First-principles data

half-Heusler VNiSb, at 2.5 GPa / DFT-PBEsol / net moment 0.65 μB per atom
Fe6 Ge1 Zn1 in P4/mmm, -0.8% biaxial strain in the (001) plane / PBEsol+SOC / net moment 1.75 μB per atom
Al1 Ni2 Rh1 in P4/mmm / HISS (remark: doubtful: it relaxed to a cell whose proportions differ from the given one's by over 8%) / net moment 0.38 μB per atom
Br6 Pb2 V1 in C2/m / HSE12s / net moment 0.33 μB per atom
Co2 Cu1 Ni3 in P3̄m1 / DFT (LDA) / net moment 0.81 μB per atom
Co1 Fe1 Mo1 Pb1 in F4̄3m / DFT (r2SCAN) / net moment 0.76 μB per atom
Fe1 Mn1 Ni10 in C2/m / hybrid DFT (HSE06) / net moment 1.28 μB per atom
As1 Ca1 Mo1 O6 in P312 / hybrid DFT (HSE06) / net moment 0.11 μB per atom